At the scalar-relativistic LDA level, a neutral La atom interacting with a neutral Bi atom in vacuum (lowest electronic state found, head-on collision, by centre-of-mass energy) (remark: not checked against measurements; lacks spin-orbit coupling, which matters here) shows a r_min(E = 1 eV) of 2.169 angstrom, a r_min(E = 3 eV) of 2.088 angstrom, a r_min(E = 10 eV) of 1.911 angstrom, a r_min(E = 30 eV) of 1.665 angstrom and a r_min(E = 100 eV) of 1.342 angstrom.

According to HSE06, Gd–Ge co-doped polar o-phase ZrO2 (Pca2_1) with Gd on 6.25% and Ge on 3.12% of cation sites, compensated by vacancies on 1.56% of O sites (stress-free, one quasi-random Zr29Gd2GeO63 cell, single domain, axis 1 the long one and 3 along the polarization as counted from fluorite) (remark: not checked against measurements) has an elastic tensor component C44 of 70 GPa, an elastic tensor component C55 of 59 GPa and an elastic tensor component C66 of 96 GPa.

At the RPBE//rev-vdW-DF2 level, the NiSi(010) surface step SiClF2(ad) → SiClF(ad) + F(ad) (Ni/Si-terminated, cell edges b < a < c) (remark: not checked against measurements) shows a surface reaction energy ΔE, each adsorbate in its own cell of -0.45 eV.

At the r2SCAN level, a nearest-neighbor P_Si–C_N pair in sinoite (disilicon dinitride oxide) (charge 0, atom: C with 1 P at 1.65 Å and 2 Si at 1.78 Å, part of the defect) shows a net Bader charge on C in the ground state of -2.58 e.

According to ωB97M-V//ωB97X-D3(BJ), gaseous Mo(Me-amd) (name: (N,N'-dimethylacetamidinato)molybdenum) has a ground-state spin multiplicity (2S + 1) of 6.

According to r2SCAN+rVV10//rev-vdW-DF2, CHCCHCHCC adsorbed on Si-terminated PtSi(011) (axes b < a < c) (remark: the same calculation in rev-vdW-DF2 missed its lab check) has a reaction energy of formation from gaseous CH4 and gaseous H2 of 9.20 eV.

According to rev-vdW-DF2, the band of the symmetric Si-H stretch of SiH2 bonded to Cl and Sn (one mode per cell) at the reacting site after the step SiH2Cl2(g) → SiH2Cl* + Cl* (at the two atoms of one dimer (bare Si and bare Sn)) on otherwise H-terminated Si(001)-2×1 (2.4 nm² cell) (remark: not checked against measurements; the product may have lower forms) has an IR band intensity per simulation cell (electric field along the surface normal) of 11 km/mol.

According to LDA on rescaled PBEsol geometries, the step edge parallel to [001] between (110) terraces of tungsten silicide (C11b structure, unreconstructed, one layer high, from the vicinal (210) surface with terraces 6.8 Å wide) (remark: the same calculation in r2SCAN+rVV10 missed its lab check) has a step formation energy E_step per unit cell along the step of 1188 meV and a step energy per unit length of 152.5 meV/Å.

At the RPBE//rev-vdW-DF2 level, C2H6_ads → 2 CH3_ads on HfSi(210) (Si termination, b < c < a) (remark: not checked against measurements) shows a surface reaction energy ΔE, each adsorbate in its own cell of 1.20 eV.

At the r2SCAN + Boltzmann transport with a constant relaxation time level, SrAu3Al2 intermetallic (Pnma) (r2SCAN structure, axes b < c < a) (remark: this method missed its lab check on Hall coefficients for a constant mean free path; a component's sign depends on the scattering that is assumed) shows an ordinary low-field Hall coefficient RH for B ∥ a at 295 K (negative for electrons) of 1.89 ×10⁻¹⁰ m³/C, an ordinary low-field Hall coefficient RH for B ∥ b at 295 K (negative for electrons) of -5.09 ×10⁻¹⁰ m³/C, an ordinary Hall coefficient R0 in the low-field limit (T = 295 K, H ∥ c, negative for electrons) of -3.29 ×10⁻¹⁰ m³/C and an ordinary RH at 295 K (low-field limit, directional average, negative if electron-like) of -2.16 ×10⁻¹⁰ m³/C.

According to r2SCAN, polar orthorhombic (Pca21) HfO2 with Ba on 3.12% of the cation sites and compensating vacancies on 1.56% of the O sites ((001) film at +2% biaxial strain, one quasi-random Hf31BaO63 cell, uniform polarization reversal through the tetragonal structure) (remark: the same calculation in r2SCAN+rVV10 missed its lab check; the tetragonal structure is no minimum here, so the path may pass by others; real films switch at far lower fields) has a theoretical intrinsic coercivity from the steepest slope of the polarization-reversal path, forward of 15.0 MV/cm and an intrinsic switching field from the maximum slope of the energy path, backward of 31.1 MV/cm.

At the r2SCAN molecular dynamics level, the C recoil in carborundum (F-43m) (bonded to 4 Si, 184-atom cell at 0 K, kicked about 3° off [100], 52° from pointing at a bonded neighbour, on a line that passes 0.2 Å from the C atom 4.3 Å ahead) (remark: not checked against measurements) shows a stored energy of the relaxed damage for a recoil energy of 18.8 eV of 11.54 eV and a stored energy of the relaxed damage for a recoil energy of 20.6 eV of 11.70 eV.